Computed values

At the HSE06 hybrid DFT level, a C dangling bond with three Si neighbors and an added F atom near the 4H-SiC(11-20)/SiO2 interface (Δz = 0.9 Å into 4H-SiC from interface 2) (remark: one site in one model; the site was built around H, so may be tight; a lower structure may be missing; not checked against measurements) shows a binding energy (positive if bound) relative to interstitial F 5.7 Å into the 4H-SiC (Fermi level at the VBM of 4H-SiC) of 3.12 eV and a binding energy (positive if bound) relative to interstitial F 5.7 Å into the 4H-SiC (Fermi level at mid-gap of 4H-SiC) of 3.44 eV.